Computed values

Crystal & Space group & System & Functional & Volume [Å³/atom] \\
\hline
SrCaS4 & P4/nbm & - & HSE06 & 22.4 \\
La2Rh3Zn & R-3m & - & HSE06 & 18.9 \\
Ta9Cu & #65 & at 4.5 GPa & PET-OMAD-S (machine-learned potential) & 16.7 \\
MoFe3B4 & #9 & - & PBEsol & 8.4 \\